KGaTe2 (potassium gallium telluride) (space group I4/mcm) by DFT (r2SCAN) => rigidity modulus 13 GPa, Young modulus 33 GPa
ZrTiS6 (zirconium titanium sulfide) (space group Pm) by r²SCAN+rVV10 => rigidity modulus 26 GPa, Young modulus 66 GPa
LuO7PtRbTe (space group Ima2) by DFT (PBEsol) => rigidity modulus 81 GPa, Young modulus 206 GPa
LuTaOs4Sn2 intermetallic (space group P4/mmm) by DFT (r2SCAN) => rigidity modulus 121 GPa, Young modulus 310 GPa
Fe3Ni2CuSi12 (iron nickel copper silicide) (space group P4/mmm) by DFT (r2SCAN) => rigidity modulus 71.2 GPa, Young modulus 188 GPa
HfTi2C3 (hafnium titanium carbide) (space group Immm) by DFT (r2SCAN) => rigidity modulus 187 GPa, Young modulus 451 GPa
L12-ordered IrMn3 by DFT (r2SCAN) => rigidity modulus 94 GPa, Young modulus 231 GPa
LiMg2AlTe4 (lithium magnesium aluminum telluride) (space group I-42m) by r²SCAN+rVV10 => rigidity modulus 14 GPa, Young modulus 36 GPa
Mn2SiO4 (space group I-42d) by DFT (r2SCAN) => rigidity modulus 26 GPa, Young modulus 74 GPa; vs experimental value: Mn2SiO4 (olivine, Pnma): shear modulus = 54.6 GPa (single crystal, 298 K, Hill average of single-crystal constants, resonance)
Cu9Ta10F60 (copper tantalum fluoride) (space group P-1) by r²SCAN+U => rigidity modulus 7 GPa, Young modulus 19 GPa
CuAsF6 (space group R-3) by DFT (r2SCAN) => rigidity modulus 11 GPa, Young modulus 26 GPa
rutile chromium dioxide (space group P4_2/mnm) by DFT (r2SCAN) => rigidity modulus 125 GPa, Young modulus 321 GPa
Ti2VO6 (titanium vanadium oxide) (space group P2_1/c) by r²SCAN+U => rigidity modulus 100 GPa, Young modulus 261 GPa
Fe3As (iron arsenide) (space group P6_3/mmc) by DFT (r2SCAN) => rigidity modulus 47 GPa, Young modulus 126 GPa
Hf4CrGa3N (space group P-31m) by DFT (r2SCAN) => rigidity modulus 108 GPa, Young modulus 259 GPa
Al2VO4 (aluminum vanadium oxide) (space group Cmcm) by r²SCAN+U => rigidity modulus 110 GPa, Young modulus 281 GPa